Simulation summary

1. hydroxylated (101) surface of α-cristobalite SiO2, 4.9 OH nm⁻², all single silanols, reaction O-SiMe3* + SiCl4 → O-SiCl3* + SiMe3Cl (inhibitor's displacement; following O-H* + SiMe3(NMe2) → O-SiMe3* + HNMe2; the grafted Si is bonded to one O of the surface), 1.63 nm² surface cell: r2SCAN+rVV10 d(Si–O) at the TS (bond formed) 1.72 Å, d(Si–Cl) at the TS (bond formed) 2.94 Å, transition-state interatomic distance of the Si–O bond broken in the reaction 2.35 Å, transition-state interatomic distance of the Si–Cl bond broken in the reaction 2.24 Å, lower bound on the magnitude of the imaginary frequency at the transition state 129 cm⁻¹